Calculated properties

crystal; space group; case; method; result
AgIn2Sn2; #139; -; PET-OMAD-S (machine-learned potential); lowest optical phonon at the zone centre (negative if imaginary) 28.57 cm⁻¹
K2AuF4; C2/m; -; SevenNet-l3i5 (machine-learned potential); lowest optical phonon at the zone centre (negative if imaginary) -85.37 cm⁻¹
WMoS2Te2; #187; -; rev-vdW-DF2; lowest optical phonon at the zone centre (negative if imaginary) 30.30 cm⁻¹
MoSSe; -; 2D slab, in-plane strain: +1%, biaxial; GGA-PBE; lowest optical phonon at the zone centre (negative if imaginary) 198.4 cm⁻¹
α-Y; -; ε_[11-20] = -0.75%, uniaxial; GGA-PBEsol; lowest optical phonon at the zone centre (negative if imaginary) 88.87 cm⁻¹
Sc2InN3; P-3m1; -; GGA-PBEsol; "lowest optical phonon at the zone centre (negative if imaginary) 78.55 cm⁻¹; mean electronic relative permittivity 9.697; long-wavelength refractive index (mean over directions) 3.114"
Bi2Sb2SeTe5; Pm; -; PET-MAD-S 1.6 (machine-learned potential); lowest optical phonon at the zone centre (negative if imaginary) 34.77 cm⁻¹
TiSn3S8; #166; using the ZrSn3S8 cell parameters; PET-OMat-S (machine-learned potential); lowest optical phonon at the zone centre (negative if imaginary) 20.46 cm⁻¹
PbCdI4; #156; +3.6% (0001) biaxial strain, out-of-plane dimension fixed; PET-OMAD-S+D3(BJ) (machine-learned potential); lowest optical phonon at the zone centre (negative if imaginary) 16.04 cm⁻¹
PbSi5Ge6; #5; -; r2SCAN meta-GGA; lowest optical phonon at the zone centre (negative if imaginary) 65.17 cm⁻¹
CdHgSeTe; #156; -; GGA-PBEsol; lowest optical phonon at the zone centre (negative if imaginary) 23.97 cm⁻¹
Li2VInO4; P2/m; -; SevenNet-0 (machine-learned potential); lowest optical phonon at the zone centre (negative if imaginary) 69.00 cm⁻¹
hexagonal InN; -; -; r2SCAN meta-GGA; lowest optical phonon at the zone centre (negative if imaginary) 86.51 cm⁻¹
Ba2H3NSe6; #189; -; MACE-MPA-0 (machine-learned potential); lowest optical phonon at the zone centre (negative if imaginary) -130.4 cm⁻¹
rock-salt CaTe; #225; +2% [001] uniaxial strain, lateral dimensions fixed; PET-MAD-S 1.6 (machine-learned potential); lowest optical phonon at the zone centre (negative if imaginary) 133.7 cm⁻¹
Bi2Sb2SeS3Te2; -; 2D slab; PET-OMat-S (machine-learned potential); lowest optical phonon at the zone centre (negative if imaginary) 24.80 cm⁻¹
TiAlCu2; #99; -; GGA-PBEsol; lowest optical phonon at the zone centre (negative if imaginary) 179.4 cm⁻¹
TaNb3As2P2; #8; -; GGA-PBE; lowest optical phonon at the zone centre (negative if imaginary) 127.0 cm⁻¹
cubic ZrO2; #225; pressurized to 1.5 GPa; rigid-ion Morse (force field); lowest optical phonon at the zone centre (negative if imaginary) 442.3 cm⁻¹
SrSnTi2O6; #121; -; GGA-PBE; lowest optical phonon at the zone centre (negative if imaginary) -178.0 cm⁻¹
In2Al3P5; #44; biaxially strained by +1% in the (100) plane; GGA-PBEsol; lowest optical phonon at the zone centre (negative if imaginary) 61.76 cm⁻¹
InGaAsSb; Pmm2; +3% biaxial strain in the (001) plane, other dimensions held; PET-MAD-S 1.6 (machine-learned potential); lowest optical phonon at the zone centre (negative if imaginary) 60.47 cm⁻¹
cubic perovskite BaMoO3; #221; pressurized to 5 GPa; GGA-PBE; lowest optical phonon at the zone centre (negative if imaginary) 140.4 cm⁻¹
CaSrO4; #97; ε_[001] = +1.5%, uniaxial; r2SCAN meta-GGA; lowest optical phonon at the zone centre (negative if imaginary) 170.9 cm⁻¹